DFT results

crystal & space group & method & remark & net moment [μB per atom] \\
\hline
Li2SbAs & P21/c & r2SCAN meta-GGA & - & 0.0 \\
Sn6As2P3S & Cmmm & r2SCAN meta-GGA & - & 0.0 \\
InMg2Li2 & R-3m & DFT (PBE) & - & 0.0 \\
Na2ZnGeSe4 & I-4 & r2SCAN+rVV10 & - & 0.0 \\
In3MgNa2 & P4/mmm & DFT (PBE) & - & 0.0 \\
AuNaTe & Cmcm & HSE06 hybrid DFT & - & 0.0 \\
Pa2O2N & P-3m1 & r2SCAN meta-GGA & - & 0.0 \\
spinel Rh2CdO4 & - & r2SCAN meta-GGA & - & 0.0 \\
Au6CaP2 & I4/mmm & r2SCAN+rVV10 & - & 0.0 \\
beta-GaNaO2 & - & HSE06 hybrid DFT & - & 0.0 \\
Zn3LaP3 & P63/mmc & r2SCAN+rVV10 & - & 0.0 \\
CeCs2Br6 & P-31m & r2SCAN+rVV10 & - & 0.0 \\
PtMgLi2 & Fm-3m & DFT (PBE) & - & 0.0 \\
MoTiK2O6 & P4mm & r2SCAN meta-GGA & - & 0.0 \\
AuPtTh & P-6m2 & DFT (PBE) & - & 0.0 \\
ZrBaSe3 & Cmc21 & r2SCAN+rVV10 & - & 0.0 \\
Al5CuMo2 & P-4m2 & r2SCAN meta-GGA & - & 0.0 \\
CuNiSrSi & R3m & DFT (PBEsol) & - & 0.0 \\
SrCsAs & P4/nmm & r2SCAN+rVV10 & - & 0.0 \\
LuBr & R-3m & r2SCAN+rVV10 & the magnetic order is undecided & 0.3 \\
Pd2AuIn & I4/mmm & r2SCAN meta-GGA & - & 0.0 \\
SnPbLi2S4 & I-42m & r2SCAN+rVV10 & - & 0.0 \\
Ga3MgEr & Cmcm & r2SCAN meta-GGA & 4f moments left out & 0.0 \\
Be2SiC2 & P42/nmc & r2SCAN meta-GGA & - & 0.0 \\